According to DFT-r2SCAN, B2NbNi (201) (Pnma) (treated as non-magnetic) has a work function of 4.73 eV. According to r2SCAN+rVV10, GaGeNb (110) (Fdd2) has a work function of 4.49 eV. At the DFT-r2SCAN level, B2Fe2Tm (001) (I4/mmm) shows a work function of 2.38 eV. According to DFT-r2SCAN, NSb2Zr6 (010) (C2/m) has a work function of 3.20 eV. At the DFT-r2SCAN level, the (100) surface of rock-salt VN (Fm-3m) shows a work function of 3.57 eV. Experiment gives VN (Fm-3m) a work function of 3.56 eV. At the DFT-r2SCAN level, BiLu2O2 (103) (I4/mmm) shows a work function of 3.70 eV. According to r2SCAN+rVV10, the (001) surface of LuB4 (lutetium tetraboride) (P4/mbm) has a work function of 3.50 eV. At the DFT-r2SCAN level, the (201) surface of Y4Sb3Se (Cmmm) shows a work function of 3.45 eV. At the DFT-PBEsol level, AsNTi3 (130) (Cmcm) shows a work function of 3.85 eV. According to r2SCAN+rVV10, La2SbTe3 (111) (P4/nmm) has a work function of 3.89 eV. At the r2SCAN+rVV10 level, Se3SrTa (10-10) (P63/mmc) shows a work function of 3.60 eV. At the DFT-r2SCAN level, Ge2Hf3 (310) (P4/mbm) shows a work function of 3.93 eV.